Computed values

formula  symmetry  system  method  theoretical Eg [eV]
Ru5Al  P-62m, #189  -  HSE12s  0.00
KTlSSe  I212121  -  DFT-r2SCAN  1.13
CsTbS2  P6_3/mmc, #194  -  DFT-PBEsol  0.19
Hf2TiRu3Fe3Ge3  Imm2  -  DFT-r2SCAN  0.33
In2Hf2O7  C2/m  -  TASK  4.53
KBaAs  F-43m, #216  -  DFT-r2SCAN  1.31
NaAgC2  P4/mmm, #123  -  PBE0  2.81
C2F4  P2_1/c, #14  P = 3 GPa  DSH  9.91